Task: estimate the PET-OMat-S (machine-learned potential) result for trigonal AlB₂P₂Sb (P3m1) (using the GaB₂P₂Sb cell parameters).
Answer: lowest ω_opt(Γ) (< 0 if imaginary) 93.90 cm-1

Task: estimate the DFT (PBEsol) result for hexagonal RuNiP (P6̄2m).
Answer: lowest ω_opt(Γ) (< 0 if imaginary) 62.36 cm-1

Q: What does DFT-LDA give for orthorhombic Cs₂AuAs (Cmcm)?
A: The lowest ω_opt(Γ) (< 0 if imaginary) is 41.59 cm-1.

Task: estimate the DFT (PBEsol) result for tetragonal MgInAlTe₄ (I4̄) (under uniaxial strain of +2% in the [100] direction).
Answer: lowest ω_opt(Γ) (< 0 if imaginary) 51.10 cm-1, average electronic part of the relative permittivity 8.464 and long-wavelength refractive index n∞ averaged over polarisation directions 2.909

Q: What does r2SCAN meta-GGA give for tetragonal lanthanum niobate (I4₁/a)?
A: The lowest ω_opt(Γ) (< 0 if imaginary) is 88.15 cm-1.

Task: estimate the HSE06 hybrid DFT result for GePb2Te3 (P-3m1).
Answer: lowest ω_opt(Γ) (< 0 if imaginary) -52.43 cm-1

Task: estimate the HSE06 hybrid DFT result for cubic CrGe₄ (Im3̄m).
Answer: lowest ω_opt(Γ) (< 0 if imaginary) -62.64 cm-1

Task: estimate the DFT (PBEsol) result for cubic V₆CuAu (Pm3̄).
Answer: lowest ω_opt(Γ) (< 0 if imaginary) 116.0 cm-1

Q: What does PET-MAD-S 1.6 (machine-learned potential) give for tetragonal Cd₂GeSiAs₄ (I4̄2m)?
A: The lowest ω_opt(Γ) (< 0 if imaginary) is 60.72 cm-1.

Task: estimate the DFT (PBEsol) result for stannite-type Cu₂ZnSiTe₄.
Answer: lowest ω_opt(Γ) (< 0 if imaginary) 51.86 cm-1, κl,avg (300 K) 9.569 W/(m·K), lattice thermal conductivity perpendicular to the c axis at room temperature 9.902 W/(m·K), c-axis κ_lat at room temperature 8.904 W/(m·K) and average lattice thermal conductivity of the isotopically pure crystal at room temperature 9.851 W/(m·K)

Task: estimate the DFT (PBEsol) result for orthorhombic CsPSSe₂ (Immm) (under uniaxial strain of -0.8% in the [100] direction).
Answer: lowest ω_opt(Γ) (< 0 if imaginary) 27.36 cm-1

Q: What does r2SCAN meta-GGA give for trigonal GaAlNP (P3m1) (using the GaAlNAs cell parameters)?
A: The lowest ω_opt(Γ) (< 0 if imaginary) is 79.71 cm-1.

Q: What does MACE-MPA-0 (machine-learned potential) give for LaSc3 (Cmmm)?
A: The lowest ω_opt(Γ) (< 0 if imaginary) is 69.95 cm-1.

Task: estimate the HSE06 hybrid DFT result for tetragonal Sc₂As (P4/nmm).
Answer: lowest ω_opt(Γ) (< 0 if imaginary) 124.7 cm-1

Q: What does r2SCAN meta-GGA give for monoclinic Cu₃In₂GaO₆ (C2/m)?
A: The lowest ω_opt(Γ) (< 0 if imaginary) is 61.02 cm-1.

Q: What does DFT-LDA give for cubic titanium disulfide (Fd3̄m) (shear strain of +6.75% between the [110] and [001] directions)?
A: The lowest ω_opt(Γ) (< 0 if imaginary) is 72.53 cm-1.

Q: What does r2SCAN meta-GGA give for MgCdSn2P4 (I-4)?
A: The lowest ω_opt(Γ) (< 0 if imaginary) is 72.53 cm-1, the average electronic part of the relative permittivity is 9.223 and the long-wavelength refractive index n∞ averaged over polarisation directions is 3.037.

Q: What does PET-MAD-S 1.6 (machine-learned potential) give for orthorhombic ordered InP₀.₇₅Sb₀.₂₅ (Amm2) (biaxial ε∥ = +0.75%, (100) plane)?
A: The lowest ω_opt(Γ) (< 0 if imaginary) is 39.88 cm-1.

Task: estimate the r2SCAN meta-GGA result for pyrochlore lutetium titanate (under uniaxial strain of +1% in the [001] direction).
Answer: lowest ω_opt(Γ) (< 0 if imaginary) -25.03 cm-1, average electronic part of the relative permittivity 5.477, long-wavelength refractive index n∞ averaged over polarisation directions 2.340 and ne − no 0.011

Task: estimate the optPBE-vdW result for cubic calcium metasilicate perovskite (biaxial ε∥ = +4.5%, (110) plane).
Answer: lowest ω_opt(Γ) (< 0 if imaginary) 94.66 cm-1

Task: estimate the HSE06 hybrid DFT result for K2V2Br5Cl (Amm2) (remark: not the ground state).
Answer: lowest ω_opt(Γ) (< 0 if imaginary) -34.02 cm-1

Q: What does SevenNet-0 (machine-learned potential) give for infinite-layer LaNiO₂ (-3% (100) biaxial strain, out-of-plane dimension fixed)?
A: The lowest ω_opt(Γ) (< 0 if imaginary) is -69.92 cm-1.

Task: estimate the DFT-LDA result for rhombohedral Y₂CBr₂ (R3̄m).
Answer: lowest ω_opt(Γ) (< 0 if imaginary) 82.41 cm-1

Task: estimate the HSE06 hybrid DFT result for HfAlC2 (P4/mmm) (+1.2% uniaxial strain along [001]).
Answer: lowest ω_opt(Γ) (< 0 if imaginary) 187.9 cm-1